DFT results

[HSE06 (relaxed in HSE06)] interstitial O in amorphous In-Ga-Zn oxide (In:Ga:Zn = 2:1:2) (remark: a learned potential made the glass; not checked against measurements, and a related check on crystals missed): site-to-site scatter (1σ) of the effective correlation energy U = 0.21 eV